Computed values

At the AMSET (on HSE06's bands) level, K5Te3 (I4/m) shows a μn (photodiode) of 17.6 cm2/V·s and a photodiode hole mobility μh of 0.4 cm2/V·s.